| crystal | space group | system | method | remark | highest zone-center phonon [cm-1] |
|---|---|---|---|---|---|
| MgIn₂Se₄ | I4̄2m, no. 121 | - | DFT-LDA | without LO-TO splitting | 292 |
| In₃Al₄P₄As₃ | R3m, no. 160 | - | GGA-PBEsol | without LO-TO splitting | 444 |
| ZrTiO4Br4 | C2 | - | r²SCAN+D3(BJ) | without LO-TO splitting | 955 |
| ZnAsS₃ | C2/m, no. 12 | biaxial ε_∥ = +0.5%, (001) plane | HSE06+D3 | without LO-TO splitting | 441 |
| Ir₂GaAl | P4/mmm, no. 123 | - | DFT-LDA | without LO-TO splitting | 378 |
| GaAl₃N₂Sb₂ | Cmm2, no. 35 | - | GGA-PBEsol | without LO-TO splitting | 746 |
| GaAlSb₂ | I4̄2d, no. 122 | - | GGA-PBEsol | without LO-TO splitting | 314 |
| TiRhIr₂Al₈ | P4/mmm, no. 123 | - | GGA-PBEsol | without LO-TO splitting | 417 |
| Nb2Mo3 | R-3m | at 4 GPa | GGA-PBEsol | without LO-TO splitting | 255 |
| In₃AuAs₄ | I4̄2m, no. 121 | - | GGA-PBEsol | without LO-TO splitting | 210 |
| RbKAuAs | P2₁/m, no. 11 | biaxial ε_∥ = -1.5%, (010) plane | GGA-PBEsol | without LO-TO splitting | 214 |
| LaAu₂AgZn₂ | P3̄m1, no. 164 | - | MACE-MPA-0 (machine-learned potential) | without LO-TO splitting | 147 |
| Cd₆ZnS₂Se₅ | R3m, no. 160 | - | GGA-PBEsol | without LO-TO splitting | 288 |
| Ni₃ZnC | Pm3̄m, no. 221 | biaxial ε_∥ = +1.6%, (001) plane | GGA-PBEsol | without LO-TO splitting | 686 |
| Zn₄SSe₃ | Cm, no. 8 | - | MACE-MPA-0 (machine-learned potential) | without LO-TO splitting | 267 |
| K₂CdSiSe₄ | I4̄, no. 82 | - | PET-OMat-S+D3(BJ) (machine-learned potential) | without LO-TO splitting | 405 |
| Cd₃HgZn₂Te₆ | P3m1, no. 156 | - | r²SCAN | without LO-TO splitting | 187 |
| Zr₂CuAs₄ | P4̄m2, no. 115 | biaxial ε_∥ = +0.75%, (001) plane | r²SCAN | without LO-TO splitting | 228 |
| Pt₅Ag₃ | R3̄m, no. 166 | - | PET-MAD-S 1.6 (machine-learned potential) | without LO-TO splitting | 215 |
| TaW₂Mo | Immm, no. 71 | - | PET-OMAD-S (machine-learned potential) | without LO-TO splitting | 249 |
| HgZn₃SeTe₃ | Pmm2, no. 25 | +2.25% shear deformation between [100] and [010] | Stillinger-Weber (force field) | without LO-TO splitting | 305 |
| Nb5Pb3 | Cmmm | - | GGA-PBEsol | without LO-TO splitting | 221 |
| Ti₇Ge | Pm3̄, no. 200 | - | GGA-PBEsol | without LO-TO splitting | 297 |
| BaScS2F | P4/mmm | - | PET-MAD-S 1.6 (machine-learned potential) | without LO-TO splitting | 376 |
| BaCaO₂ | P6₃/mmc, no. 194 | - | MACE-MPA-0+D3(BJ) (machine-learned potential) | without LO-TO splitting | 452 |
| In4AlP5 | I-4m2 | - | r²SCAN | without LO-TO splitting | 414 |
| Sc₂InSe | R3̄m, no. 166 | - | GGA-PBEsol | without LO-TO splitting | 278 |
| CuAg2In | I4/mmm | - | HISS | without LO-TO splitting | 162 |
| Sr3TiAl2O9 | P-3m1 | - | GGA-PBEsol | without LO-TO splitting | 752 |
| LaAg₅ | F4̄3m, no. 216 | - | vdW-DF-cx | without LO-TO splitting | 265 |
| Rb₂NbSeCl₅ | I4mm, no. 107 | under an applied pressure of 2 GPa | GGA-PBEsol | without LO-TO splitting | 347 |
| Cu2Ag3 | Immm | on the lattice of Au2Ag3 | GGA-PBEsol | without LO-TO splitting | 137 |